{"compound": "unsaturated bond on a Ga atom bonded to three As atoms, close to the interface of Al2O3 on In0.5Ga0.5As(110)", "system": "0.8-Å depth in In0.5Ga0.5As relative to interface 2, where the lower (110) face of In0.5Ga0.5As meets Al2O3", "method": "HSE06 hybrid DFT", "remark": "one site in one model; shallow levels aren't counted", "stable charge state q for E_F anywhere in the In0.5Ga0.5As band gap [e]": 1}